First-principles data

formula  system  method  remark  infrared intensity per cell, sum of the two in-plane polarizations [km/mol]
OH-terminated α-cristobalite SiO2(101) with 4.9 single Si-OH groups per nm²  band of the C-H stretch of CH3 bonded to N (one mode per cell) at the reacting site after the step O-H* + HfCp(NMe2)3 → O-Hf(NMe2)3* + CpH, in-plane cell area of 1.6 nm²  GGA-PBEsol  not checked against measurements; the product may have lower forms; rough, from few k-points  1.8